Computed values

Task: estimate the HSE03 result for Zr12Si4O31F in Cm.
Answer: calculated widest band gap in the vicinity of the Fermi level 4.688 eV, calculated occupied-unoccupied gap 0.522 eV and maximum local spin moment 0.439 μB

Q: What does rMS-RPBEl give for a Mn_Si center in 1T-SiTe2 (1 of 9 replaced) (remark: doubtful: it includes the strain energy of another functional's geometry)?
A: The substitution energy is -1.3 eV.

Task: estimate the PBEsol result for the (0001) surface of WNi3 in P63/mmc (8.4 Å film).
Answer: specific surface energy 2.5 J/m^2

Q: What does PBEsol give for a (10-10)-oriented surface of Sc-Fe-Cu compound Sc2Fe3Cu in P6_3/mmc (8.3 Å thick layer)?
A: The mean density of states in a window of roughly ±0.2 eV centred on EF is 1.021 states/eV per atom, the spin polarization near the Fermi level is -28.22 % and the maximum local spin moment is 2.104 μB.

Task: estimate the r2SCAN+D3(BJ) result for Ta2NbMoSe8 (tantalum niobium molybdenum selenide) in Imm2.
Answer: mean density of states in a window of roughly ±0.4 eV centred on EF 0.569 states/eV per atom

Task: estimate the PET-MAD-S 1.6 (machine-learned potential) result for a neutral V_Hf center (next to 3 Se and 3 Te) in a sheet of TiHf2Se4Te2 (27-atom host supercell, chemical potentials taken from the elemental phases).
Answer: formation energy E_f 5.7 eV

Task: estimate the r2SCAN result for Hg substituting for Ga (3-fold site) in FeGa3 in P42/mnm (1 in 24) (remark: doubtful: the cells may be in different spin or electronic states, so their differences needn't come from the stated change).
Answer: cell parameter a 6.200 Å, length of lattice vector c 6.596 Å and relative change in volume per atom 2.031 %

Task: estimate the PBEsol result for a (100)-oriented surface of Ba-Mg-In compound Ba2Mg6In in C2/m (15.9 Å thick layer) (remark: doubtful).
Answer: mean density of states in a window of roughly ±0.2 eV centred on EF 0.624 states/eV per atom

Task: estimate the WC result for a (100)-oriented surface of Sr2Ca2Bi2S (strontium calcium bismuth sulfide) in I4/mmm (12.9 Å thick layer).
Answer: calculated VBM–CBM gap 0.0 eV

Q: What does N12-SX give for ordered Cs0.8K0.2H(11-20) surface in R-3m (4.3 Å thick layer)?
A: The CBM depth below vacuum is 0.7 eV.

Task: estimate the DD-r2SCANH result for a Pb_In center (site 3 of 3) in ordered In0.75Ga0.25P0.5As0.5 in P-4m2 (1 of 12 replaced).
Answer: calculated widest band gap in the vicinity of the Fermi level 0.341 eV and calculated occupied-unoccupied gap 0.000 eV

Task: estimate the DD-RSH-CAM result for a neutral H_i center in Ba3Se2Po in P-3m1 (calculated in a cell of 24 atoms) (remark: doubtful: the run may have ended in a false, metastable or unconverged electronic or spin state).
Answer: calculated widest band gap in the vicinity of the Fermi level 0.656 eV, calculated occupied-unoccupied gap 0.000 eV and total spin magnetic moment of the cell 0.500 μB